First-principles data

PET-OMat-S (machine-learned potential) gives Hf2PtNiSi2 [R3m] a C44 of 79.77 GPa, a polycrystalline Poisson's ratio ν (Hill average) of 0.282, an aggregate compressional wave velocity V_P of 4.995 km/s, a S-wave velocity of the polycrystalline material of 2.753 km/s and a Debye temperature from elastic constants of 352.2 K.
PBEsol predicts that MgPt4Zn3 [I4/mmm] has a N(E) within ~0.2 eV of E_F of 0.227 states/eV per atom, a polycrystalline shear modulus in the Voigt-Reuss-Hill approximation of 73.40 GPa, a VRH-averaged elastic modulus E of 194.4 GPa, a C11 of 264.3 GPa, a C12 of 144.7 GPa and a C13 of 155.9 GPa.
PBEsol predicts that WV3O8 [P2/m] has a unit-cell parameter a of 4.633 angstrom, a length of lattice vector b of 2.828 angstrom, a c of 9.244 angstrom, a crystal density of 6.370 g/cm^3, an average nearest-neighbour interatomic distance of 1.908 angstrom and a ∠(a, c) of the conventional cell of 90.74 °.
HSE06 gives CsRb3Pd2H8 [P-4] (pressure: 1 GPa) an electron band mass of 0.97 m₀.